crystal	symmetry	case	method	remark	defect–defect interaction energy (negative if attractive) [eV]
TaMo3Se7Cl	Cm	far configuration	r2SCAN meta-GGA	doubtful: it includes the strain energy of another functional's geometry	-1.135
Pd3Nb6S16Br2	P1	far configuration	rVV10	doubtful: the reference from which the result counts may be unsound	-0.222
Ca4Ta4SO13	Pmma	far configuration	DFT-LDA	doubtful: it includes the strain energy of another functional's geometry	0.339
Ge3Bi12Si2Te19	P31m	far pair	HSE06 hybrid DFT	doubtful: it includes the strain energy of another functional's geometry	-0.772
Sr4Zn3SF13	P1	far pair	r2SCAN+rVV10	doubtful: the reference from which the result counts may be unsound	-0.573
Mg-Ag-Zn-Ga compound Mg4Ag4Zn7Ga	C2/m	two dopants in close proximity	HSE06 hybrid DFT	doubtful: it includes the strain energy of another functional's geometry	0.030
ruthenium nickel indium silicide (RuNi3InSi7)	Cmc21	far configuration	HSE06 hybrid DFT	doubtful: it includes the strain energy of another functional's geometry	-0.180
Ta11TiAl3C9	Cm	far pair	r2SCAN meta-GGA	doubtful: the reference from which the result counts may be unsound	0.271
Sc7BiTe2Se2	P1	two dopants in close proximity	vdW-DF3-opt1	doubtful: it includes the strain energy of another functional's geometry	-0.810
Cd4Zn3SeS6	C2	middle dopant pair	r2SCAN meta-GGA	-	0.005
InGa7AsP7	Pm	far pair	PBEsol+D3	doubtful: it includes the strain energy of another functional's geometry	0.082
NaSc7C6	P1	close pair	r2SCAN meta-GGA	doubtful: it includes the strain energy of another functional's geometry	0.306
Ti9Ge2Te16	R3m	far configuration	HSE06 hybrid DFT	doubtful: it includes the strain energy of another functional's geometry	0.187
Cs2Fe2TeI7	P1	two dopants in close proximity	r2SCANh	not the ground state; doubtful: it includes the strain energy of another functional's geometry	-1.437
Fr5RbH2Cl4	Cm	middle dopant pair	PET-MAD-S 1.6 (machine-learned potential)	-	0.065
Sc-Pd-Pt-Bi compound Sc2PdPt8Bi	I4/mmm	far configuration	BEEF-vdW	doubtful: it includes the strain energy of another functional's geometry	-0.022